- trigonal As1 O6 Sn1 V1 (P312): hybrid DFT (HSE06) (remark: not the ground state; without LO-TO splitting) highest Γ-point phonon frequency 752 1/cm
- GaAl3BAs5 (R3m): DFT-PBEsol (remark: without LO-TO splitting) highest Γ-point phonon frequency 632 1/cm
- tetragonal Pd1 Si2 W1 (P4/mmm): PET-OMAD-S (machine-learned potential) (remark: without LO-TO splitting) highest Γ-point phonon frequency 331 1/cm
- tetragonal Nb1 O4 Pb2 (I4/mmm): MACE-MPA-0 (machine-learned potential) (remark: without LO-TO splitting) highest Γ-point phonon frequency 461 1/cm